formula	space group	theory	remark	directionally averaged hole effective mass (harmonic mean) [m_0]
MgZnSnGeO6	R3	PBE+D3(BJ)	-	2.271
Pt$_{2}$HfSe$_{6}$	C2/m	GLLB-SC	doubtful: the gap is so narrow that the bands may be inverted	0.377
AuGaGeTe2Se2	C2	PBE	doubtful: the gap is so narrow that the bands may be inverted	0.091
Zr$_{2}$SO$_{3}$	Pmn2$_{1}$	r²SCAN+D3(BJ)-ATM	-	1.247